Compound & Case & Functional & Remark & Result \\
\hline
elementary step HCOOH* → CHOH* + O* on CO-covered Mo(110) with 10.7 preadsorbed CO per nm² & cell cross-section 1.12 nm^2 & r2SCAN+rVV10//rev-vdW-DF2 & the same calculation in rev-vdW-DF2 missed its lab check on clean surfaces' barriers & activation barrier from the adsorbed reactant 0.76 eV; reverse activation barrier from the separately adsorbed products 1.46 eV; energy of the transition state less that on the clean surface, both relative to the gas 1.30 eV \\
MoF$_6$(ads) → MoF$_5$(ads) + F(ads) on MoSi$_2$(112) (tetragonal, Si termination, I precoverage 4.8 nm⁻²) & cell cross-section 1.24 nm^2 & optB88-vdW//rev-vdW-DF2 & the same calculation in rev-vdW-DF2 missed its lab check on clean surfaces' barriers; the surface itself rearranges; the layer rearranges into a higher form than its reference, and a lower one may exist; a ligand has nearly left the adsorbed molecule & activation barrier from the adsorbed reactant 0.26 eV \\
CH$_3$C* → CH$_2$C* + H* on the Ni/Si-terminated NiSi(010) surface (lattice parameters b < a < c) & - & optB88-vdW//rev-vdW-DF2 & the same calculation in rev-vdW-DF2 missed its lab check & activation barrier from the adsorbed reactant 0.66 eV \\
reaction Rh(CH2CHCH2)(CO)2* → Rh(CH2CHCH2)(CO)* + CO* on Si-terminated MnP-type RhSi(011) (axes b < a < c) precovered with 3.8 N(CH3)2 per nm² & cell cross-section 1.58 nm^2 & r2SCAN+rVV10//rev-vdW-DF2 & the same calculation in rev-vdW-DF2 missed its lab check on clean surfaces' barriers & activation barrier from the adsorbed reactant 1.00 eV; energy of the transition state relative to the gas-phase reactant -1.61 eV \\
elementary step MoO$_2$Br$_2$* → MoO$_2$Br* + Br* on the Si termination of Mo$_3$Si(110) at 5.9 nm⁻² I precoverage & cell cross-section 1.35 nm^2 & rev-vdW-DF2 & this method missed its lab check on clean surfaces' barriers; the layer rearranges into a higher form than its reference, and a lower one may exist; the barrier may be far too high, as the path may not begin at the reactant's lowest pose; only an estimate, as no saddle converged & activation barrier from the adsorbed reactant 0.38 eV \\
elementary step cyclo[CH(CH$_3$)CH$_2$CH$_2$CH$_2$CH$_2$]* → cyclo[C(CH$_3$)CH$_2$CH$_2$CH$_2$CH$_2$]* + H* on ZrSi$_2$(021) with Si termination (lattice setting c < a < b) & - & rev-vdW-DF2 & this method missed its lab check & activation barrier from the adsorbed reactant 1.12 eV; energy of the transition state relative to the gas-phase reactant 0.62 eV \\
the reaction Si2H6* → 2 SiH3* on Si-terminated TaSi2(10-12) precovered with 11.8 Si per nm² & 1.53 nm² cell & optB88-vdW//rev-vdW-DF2 & the same calculation in rev-vdW-DF2 missed its lab check on clean surfaces' barriers & activation barrier from the adsorbed reactant 1.13 eV; reverse activation barrier from the separately adsorbed products 2.39 eV; energy of the transition state relative to the gas-phase reactant 0.57 eV \\
reaction Al(CH3CH(CH2)CH3)3* → Al(CH3CH(CH2)CH3)2* + CH3CH(CH2)CH3* on Al/Ni-terminated NiAl(110) precovered with 1.8 dmap per nm² & 1.64 nm² cell, dmap: 1-dimethylamino-2-propoxide & r2SCAN+rVV10//rev-vdW-DF2 & the same calculation in rev-vdW-DF2 missed its lab check on clean surfaces' barriers; the layer rearranges into a higher form than its reference, and a lower one may exist; the search may have missed a lower arrangement of the layer & activation barrier from the adsorbed reactant 0.48 eV \\
elementary step SiCl$_4$* → SiCl$_3$* + Cl* on the Si termination of NbSi$_2$(10$\bar{1}$2) at 5.2 nm⁻² I precoverage & cell cross-section 1.53 nm^2 & optB88-vdW//rev-vdW-DF2 & the same calculation in rev-vdW-DF2 missed its lab check on clean surfaces' barriers; the surface itself rearranges & activation barrier from the adsorbed reactant 1.26 eV; energy of the transition state relative to the gas-phase reactant 0.65 eV; energy of the transition state less that on the clean surface, both relative to the gas 0.67 eV \\
the reaction SiBrCH3* → CH3* + SiBr* on Si-terminated HfSi(210) (axes b < c < a) & - & r2SCAN+rVV10//rev-vdW-DF2 & the same calculation in rev-vdW-DF2 missed its lab check & activation barrier from the adsorbed reactant 1.42 eV \\
reaction CH3OH* → CH3* + OH* on Ir(211) precovered with 1.6 hfac per nm² & 1.82 nm² cell, hfac: hexafluoroacetylacetonate & r2SCAN+rVV10//rev-vdW-DF2 & the same calculation in rev-vdW-DF2 missed its lab check on clean surfaces' barriers & activation barrier from the adsorbed reactant 1.74 eV; reverse activation barrier from the separately adsorbed products 2.46 eV \\
reaction ScCp3* → Sc(cyclo[CCHCHCHCH])Cp2* + H* on Sc/Si-terminated ScSi(010) (axes c < a < b) & - & optB88-vdW//rev-vdW-DF2 & the same calculation in rev-vdW-DF2 missed its lab check; an adsorbate's ring lies on the surface, and has nearly left its metal & activation barrier from the adsorbed reactant 0.41 eV \\